Simulation summary

| Crystal | Symmetry | Functional | Volume [Å³ per atom] |
|---|---|---|---|
| Co2NbTe6 | C2/m | r2SCAN+rVV10 | 23.9 |
| TaMo2C2 | Pnma | r²SCAN | 11.9 |
| WReC2 | Imm2 | r²SCAN | 10.2 |
| CaPd6TiSe2S6 | R-3 | r²SCAN | 18.4 |